Ba3ZrSnPbO9 [P3m1] was studied in DFT (LDA) (remark: doubtful: it includes the strain energy of another functional's geometry), where its energy of mixing from Ba3Zr2PbO9 and Ba3Sn2PbO9 in the P-3m1 structure equals -12.93 meV/atom.
orthorhombic CsAg₂Br₃ (cesium silver bromide) [Immm, no. 71] was studied in DFT-PBEsol, where its transverse speed of sound in a polycrystal equals 1.201 km/s and its elastic Debye temperature equals 128.6 K.
rhombohedral ZrGe₄SiN₈ [R3m, no. 160] was studied in evGW@r2SCAN, where its computed band gap equals 2.62 eV.
Within HSE12s, hexagonal Mg-In-Sn compound Mg₆InSn [P-6m2, no. 187] is found to have a computed band gap of 0.00 eV.
Within r2SCAN+SOC, orthorhombic Ta-Pd-Pt compound Ta₄PdPt₅ [Amm2, no. 38] is found to have an energy of formation of -0.61 eV per atom.
Within DFT (LDA), orthorhombic TiSi₄C₅ [Imm2, no. 44] (remark: doubtful) is found to have a hole mass (harmonic mean over directions) of 0.930 m_e.
rhombohedral Ba-Ir-Ga compound BaIrGa₂ [R-3m, no. 166] was studied in revTPSS (remark: doubtful: it includes the strain energy of another functional's geometry), where its energy of formation equals -0.48 eV per atom.
Within DFT-HSE06, rhombohedral V₂WB₆ (vanadium tungsten boride) [R-3m, no. 166] is found to have a density of states within about 0.2 eV of the Fermi level of 0.297 states/eV per atom, a shear modulus (Hill average) of 237.5 GPa, a Young's modulus (Hill average) of 574.0 GPa, an elastic constant C11 of 705.9 GPa, an elastic constant C12 of 156.1 GPa and an elastic constant C13 of 169.4 GPa.